Simulation summary

LDA gives the (11-20) surface of InBiTe2 in R3m (11.0 Å film) an E_vac − E_CBM of 3.92 eV.

PBEsol+DMFT gives P substituting for Ru in RuO2 in P42/mnm (25% P) a largest persistent d-electron local moment in the paramagnet of 0.276 μB and a highest instantaneous on-site magnetic moment of the d electrons of 1.498 μB.

MACE-MPA-0 (machine-learned potential) gives LaYP2 in R-3m, No. 166 a ΔE_f of -1.61 eV atom⁻¹.

PBEsol gives Zn7S4Se3 in R3m, No. 160 a K_0 of 72 GPa.

HSE06 gives a calcium-on-magnesium substitution (Ca_Mg) in MgLa2MnO6 in R-3, No. 148 (1/4 substitution) (remark: doubtful: it includes the strain energy of another functional's geometry) a substitution energy E_sub of 0.64 eV.

r2SCAN gives a copper-on-iron substitution (Cu_Fe) in Ba3FeO4 in R-3c, No. 167 (1/4 substitution) a total spin moment m_s of the cell of 13 μB and a largest on-site spin moment of 3.223 μB.

vdW-DF-cx predicts that Ni2B2ClF9 in P1, No. 1 (well-separated dopants) (remark: not the ground state) has a theoretical energy separation between the highest filled and lowest empty states of 0.421 eV.

r2SCAN gives the (010) facet of Hf2WTiO8 in Immm, No. 71 (t_film = 10.0 Å) a ⟨d_NN⟩ of 1.946 Å, a film thickness t from the outermost nuclear positions of 9.316 Å and a minimum distance between any two atoms of 1.864 Å.

r2SCAN predicts that a cobalt-on-nickel substitution (Co_Ni) in ZrNi2In5 in C2/m, No. 12 (1/8 substitution) has an electronic density of states near the Fermi level (within about 0.4 eV) of 0.407 states/eV per atom.

MS-PBEl predicts that a tin-on-tantalum substitution (Sn_Ta) in TaCr2 in Fd-3m, No. 227 (1/8 substitution) has an electronic density of states near the Fermi level (within about 0.4 eV) of 0.816 states/eV per atom.

r2SCAN gives Pb3ZnSTe3 in Amm2 a ΔE_f of -0.49 eV atom⁻¹.

r²SCAN+D3(BJ) gives neutral lithium in an interstitial position (Li_i) in Hf2ZrSnSe8 in P2/m, No. 10 (24-atom supercell, referenced to the pure elements) a ΔE_f of -2.15 eV.

HSE06 gives the (001) surface of Ba2TaS2Se2 in I4/mmm (16.1 Å film) (remark: doubtful: it includes the strain energy of another functional's geometry) an E_surf of 0.23 J/m².

r2SCAN predicts that a nickel-on-vanadium substitution (Ni_V) in Rb2LiVF6 in Fm-3m, No. 225 (1/4 substitution) (remark: doubtful: the average over energy may be far from the value at the Fermi level itself, and can even change the other way) has an electronic density of states near the Fermi level (within about 0.4 eV) of 0.234 states/eV per atom.

SOGGA gives the (001) facet of BaNi3Ga2 in P-1, No. 2 (t_film = 13.9 Å) a work function of 3.08 eV.

BEEF-vdW gives the (001) facet of ScAgTe2 in P-421m, No. 113 (t_film = 13.7 Å) (remark: doubtful: it includes the strain energy of another functional's geometry) an E_surf of 0.28 J/m².